Simulation summary

Q: What does PBEsol on r²SCAN geometries give for an Ag atom occupying an Ru site in amorphous Ru72B28 (site average) (remark: not checked against measurements; a learned potential made the glass; some hops differ from the host atom's; sites were chosen for an easy hop of the host's atom)?
A: The binding energy with an adjacent ruthenium vacancy, positive when binding is favorable is 0.46 eV.

Task: estimate the RPBE on r²SCAN geometries result for an Zr atom occupying an Ru site in amorphous Ru50Ti50 (site average) (remark: not checked against measurements; a learned potential made the glass; only 2 sites gave a value; sites were chosen for an easy hop of the host's atom).
Answer: binding energy with an adjacent ruthenium vacancy, positive when binding is favorable -0.12 eV

Q: What does RPBE on r²SCAN geometries give for an B atom occupying an Ru site in amorphous Ru70Ta30 (site average) (remark: not checked against measurements; a learned potential made the glass; some hops differ from the host atom's; sites were chosen for an easy hop of the host's atom)?
A: The binding energy with an adjacent ruthenium vacancy, positive when binding is favorable is 0.52 eV.

Q: What does RPBE on r²SCAN geometries give for an Au atom occupying an Ru site in amorphous Ru80P20 (site average) (remark: not checked against measurements; a learned potential made the glass; sites were chosen for an easy hop of the host's atom)?
A: The binding energy with an adjacent ruthenium vacancy, positive when binding is favorable is 0.42 eV and the vacancy-mediated migration barrier into an adjacent Ru vacancy is 0.57 eV.

Q: What does RPBE on r²SCAN geometries give for an Zn atom occupying an Ru site in amorphous Ru50Ti50 (site average) (remark: not checked against measurements; a learned potential made the glass; sites were chosen for an easy hop of the host's atom)?
A: The binding energy with an adjacent ruthenium vacancy, positive when binding is favorable is -0.13 eV and the vacancy-mediated migration barrier into an adjacent Ru vacancy is 0.36 eV.